DFT results

low-density amorphous structure of InGaZnO₄ at 5.24 grams per cubic centimetre, metal with a share of the trapped electrons at an O vacancy holding one H (charge -1; with two electrons trapped on metals); HSE06 on r2SCAN geometries (remark: such values missed their lab check, which had only other elements; a learned potential made the glass; some sites may ionize in a larger cell; some sites include a lasting rearrangement of the glass; most sites are probably less stable than at charge +1); ¹¹⁵In C_Q magnitude (mean of 23 In sites): 307 MHz; unsigned quadrupolar coupling C_Q of the ¹¹⁵In nucleus, lowest value among 23 sites where the species is In: 150 MHz; maximum magnitude of the ¹¹⁵In quadrupolar coupling constant C_Q over 23 In sites: 464 MHz; standard deviation (1σ) of the magnitude of the ¹¹⁵In quadrupolar coupling constant C_Q over 23 In sites: 85 MHz; ¹¹⁵In C_Q magnitude (mean of the 12 sites with 3 O neighbors): 323 MHz; ¹¹⁵In C_Q magnitude (mean of the 9 sites with 4 O neighbors): 298 MHz